First-principles data

## orthorhombic CoIrNiAl (space group Pmmm)
PET-OMat-S (machine-learned potential) results
E_f: -0.35 eV atom⁻¹

## monoclinic Ga2NAs (space group C2/m)
DFT (PBEsol) results
cell volume per atom: 16.7 Å³/atom

## monoclinic WAsI (space group Pm), -4.5% biaxial strain in (001), no Poisson relaxation
rev-vdW-DF2 results
calculated bandgap energy: 0.00 eV

## hexagonal LiCl (space group P63/mmc)
DFT (PBE) results
remark: doubtful
hole conductivity effective mass (directional harmonic mean): 1.893 m0

## rhombohedral Li2Zn2PAs (space group R3m), +3.6% biaxial strain in (0001), no Poisson relaxation
DFT (PBE) results
calculated bandgap energy: 0.59 eV

## rhombohedral Ta2Nb2WC5 (space group R-3m)
DFT (r2SCAN) results
cell volume per atom: 11.1 Å³/atom

## WMo3S4Se4 (space group Pm)
PET-OMAD-S+D3(BJ) (machine-learned potential) results
cell volume per atom: 17.6 Å³/atom

## rhombohedral AlBNAs (space group R3m)
DFT (r2SCAN) results
hole conductivity effective mass (directional harmonic mean): 0.300 m0

## InGa2Al2P5 (space group R3m)
DFT (PBE) results
average electron effective mass: 0.12 m0

## rhombohedral Ag2TaNbO6 (space group R3)
DFT (r2SCAN) results
remark: doubtful
average electron effective mass: 1.43 m0

## rhombohedral Au5Zn (space group R32)
PET-OMat-S (machine-learned potential) results
cell volume per atom: 17.5 Å³/atom

## rhombohedral GeTe, -1.5% biaxial strain in (11-20), no Poisson relaxation
SevenNet-0 (machine-learned potential) results
remark: without LO-TO splitting
highest optical phonon frequency at Γ: 120 cm-1
observed: unstrained GeTe (rhombohedral, R3m): highest zone-centre phonon = 123 cm⁻¹ (A1 mode, Raman)

## monoclinic Ge3SO6 (space group P21/m)
DFT-LDA results
hole conductivity effective mass (directional harmonic mean): 2.009 m0

## Y2AlBN4 (space group Cm), at 5 GPa
MACE-MPA-0 (machine-learned potential) results
cell volume per atom: 12.8 Å³/atom

## TiSnS4 (space group Imma), +1.5% biaxial strain in the (100) plane
DFT (PBE) results
unit cell dimension a: 6.943 Å
b-axis length: 7.547 Å
c: 10.54 Å
mass density: 3.546 g/cm^3
average nearest-neighbour interatomic distance: 2.487 Å
smallest first-neighbour distance of sulfur: 2.441 Å

## tetragonal VFe2Sn (space group I4/mmm), (100) plane strained biaxially by +0.5%
DFT (PBE) results
net magnetic moment μ: 0.00 μB/atom